DFT results

Crystal, System, Theory, Mean electron effective mass [m_e]
InSe, sheet, GLLB-SC, 0.21